DFT results

F-43m BAs(111)B on Fm-3m Tl2PtCl6(111) by r²SCAN+rVV10 => work of separation (WoS) 0.879 J m⁻², closest atomic contact across the interface 1.83 Å, dipole-induced potential shift at the interface -0.430 eV
F-43m SiGe(110) on I4/mmm Ba2ZrO4(001) by r²SCAN+rVV10 => work of separation (WoS) 0.864 J m⁻², closest atomic contact across the interface 1.63 Å, dipole-induced potential shift at the interface 3.12 eV
Au (111)/TiB2 (0001) interface, lattice match 4 by r²SCAN+rVV10 => work of separation (WoS) 4.90 J m⁻², closest atomic contact across the interface 2.75 Å, contact potential V_c 0.185 eV
NdMg2 (111)/MgS (100) interface by r²SCAN+rVV10 (remark: this method failed a lab check: work of separation) => work of separation (WoS) 0.779 J m⁻²
LaCu2 (10-10)/Zn2SnO4 (010) [spinel (110)] interface by r²SCAN+rVV10 (remark: this method failed a lab check: work of separation) => work of separation (WoS) 3.58 J m⁻²
BaMg2As2 (0001)/ZnSe (110) interface by r²SCAN+rVV10 => work of separation (WoS) 0.700 J m⁻², closest atomic contact across the interface 2.50 Å, dipole-induced potential shift at the interface -1.32 eV
Au (111)/YNbO4 (010) interface by r²SCAN+rVV10 (remark: this method failed a lab check: work of separation) => work of separation (WoS) 0.518 J m⁻²
SrSnO3 (010)/BeTe (100) interface, lattice match 2 by r²SCAN+rVV10 => work of separation (WoS) 2.25 J m⁻², closest atomic contact across the interface 1.55 Å, dipole-induced potential shift at the interface -1.98 eV
P4mm PbTiO3(100) on P42/nmc HgI2(001) by r²SCAN+rVV10 => work of separation (WoS) 0.272 J m⁻², closest atomic contact across the interface 3.16 Å, dipole-induced potential shift at the interface 0.127 eV
Pd2B (010)/BaSnO3 (100) interface by r²SCAN+rVV10 (remark: this method failed a lab check: work of separation) => work of separation (WoS) 1.41 J m⁻²
Pt (100)/PdSb2 (100) interface by r²SCAN+rVV10 => work of separation (WoS) 3.04 J m⁻², closest atomic contact across the interface 2.56 Å, contact potential V_c 1.11 eV
P-3m1 HfTe2(0001) on Fm-3m Na2Te(111) by r²SCAN+rVV10 (remark: this method failed a lab check: work of separation) => work of separation (WoS) 0.262 J m⁻²